Simulation summary

r2SCAN on r2SCAN+rVV10 geometries gives a surface Ru atom (bonded to 9 Ru, and to N of the adsorbate; 0.1 Å above the adsorbate-free surface's top heavy atom) beside reacted N2O (split into N2 (on Ru) and O (on Ru)) on clean Ru(0001) (surface coverage 0.99 nm⁻²) (remark: other products may be lower) a ground-state QTAIM charge of Ru of 0.12 e and a final-state Bader charge of Ru, including the core-hole charge of -0.16 e.

r2SCAN on r2SCAN+rVV10 geometries gives a surface Ru atom (bonded to H, 6 Al and 4 Ru, and to 2 C of the adsorbate; 0.2 Å above the adsorbate-free surface's top heavy atom) beside reacted ZnEt2 (split into C2H5Zn (on Ru) and C2H5 (on Ru)) on bare RuAl(110) (coverage 1.00 per nm²) (remark: other products may be lower) a ground-state QTAIM charge of Ru of -1.33 e and a final-state Bader charge of Ru, including the core-hole charge of -1.23 e.